Simulation summary

## FeCo4Pt in P6/mmm, (10-10) surface, 3.5 Å film
PBEsol results
mean distance to the nearest neighbour: 2.248 Å
distance between the film's outermost nuclei: 2.116 Å
shortest distance between two atoms: 2.116 Å

## LaIrZn intermetallic in No. 187, (11-20) slab, 10.8 Å thin film
r2SCAN results
mean distance to the nearest neighbour: 2.649 Å
distance between the film's outermost nuclei: 8.885 Å
shortest distance between two atoms: 2.428 Å

## ordered GaSe0.75S0.25 in No. 12, 2D slab, 1L
r2SCAN+D3(BJ) results
mean distance to the nearest neighbour: 2.407 Å
height between the outermost atoms: 4.791 Å
lattice constant a: 3.711 Å
lattice constant b: 6.422 Å

## GaAl4N5 in I4/m, (110) surface, 9.1 Å film
HSE06 results
mean distance to the nearest neighbour: 1.893 Å
distance between the film's outermost nuclei: 9.047 Å
shortest distance between two atoms: 1.845 Å

## palladium copper germanide Pd6Cu5Ge in No. 65, (0 1 0) slab, 6.3 Å thin film
r2SCAN results
mean distance to the nearest neighbour: 2.536 Å
distance between the film's outermost nuclei: 4.466 Å
shortest distance between two atoms: 2.490 Å

## zirconium tantalum selenide Zr3TaSe8 in No. 12, 2D slab, 1L
r2SCAN+D3(BJ) results
mean distance to the nearest neighbour: 2.645 Å
height between the outermost atoms: 3.221 Å
lattice constant a: 3.707 Å
lattice constant b: 12.87 Å

## antifluorite lithium sulfide, (1 1 0) slab, 12.0 Å thin film
PBEsol results
mean distance to the nearest neighbour: 2.407 Å
distance between the film's outermost nuclei: 9.919 Å
shortest distance between two atoms: 2.371 Å

## YAg8 intermetallic in No. 139, (1 1 0) slab, 12.4 Å thin film
r2SCAN results
mean distance to the nearest neighbour: 2.901 Å
distance between the film's outermost nuclei: 10.61 Å
shortest distance between two atoms: 2.872 Å

## CuPS in No. 62, (0 1 0) slab, 5.3 Å thin film
r2SCAN results
mean distance to the nearest neighbour: 2.118 Å
distance between the film's outermost nuclei: 3.992 Å
shortest distance between two atoms: 2.070 Å

## yttrium niobium iridium antimonide YNbIr2Sb2 in No. 31, (0 1 0) slab, 9.0 Å thin film
r2SCAN results
mean distance to the nearest neighbour: 2.619 Å
distance between the film's outermost nuclei: 6.877 Å
shortest distance between two atoms: 2.434 Å

## ordered Ba0.5Sr0.25Ca0.25 in No. 99, (1 1 0) slab, 13.5 Å thin film
r2SCAN results
mean distance to the nearest neighbour: 4.029 Å
distance between the film's outermost nuclei: 10.56 Å
shortest distance between two atoms: 3.945 Å

## HgZn2S3 in Imm2, (100) surface, 5.8 Å film
HSE06 results
mean distance to the nearest neighbour: 2.325 Å
distance between the film's outermost nuclei: 4.367 Å
shortest distance between two atoms: 2.265 Å

## Hf4IrAu in P4/mmm, (110) surface, 9.1 Å film
r2SCAN results
mean distance to the nearest neighbour: 2.785 Å
distance between the film's outermost nuclei: 6.824 Å
shortest distance between two atoms: 2.699 Å

## lanthanum chromium oxide La2CrO6 in No. 15, (0 0 1) slab, 8.0 Å thin film
HSE06 results
mean distance to the nearest neighbour: 1.913 Å
distance between the film's outermost nuclei: 6.913 Å
shortest distance between two atoms: 1.606 Å

## NbPd intermetallic in No. 123, (1 1 0) slab, 11.8 Å thin film
r2SCAN results
mean distance to the nearest neighbour: 2.746 Å
distance between the film's outermost nuclei: 9.759 Å
shortest distance between two atoms: 2.707 Å

## KCuO2, (100) film, about 9 Å thick, with Na for the outermost K
PBEsol results
mean distance to the nearest neighbour: 1.974 Å
height between the outermost atoms: 5.837 Å
distance from a replaced site to the nearest atom of the rest of the film: 2.264 Å